Compound; Method; Real permittivity ε′ at 633 nm; Imaginary part of the relative permittivity at 633 nm
omega-RhCu2Al7; DFT (r2SCAN); 3.3; 36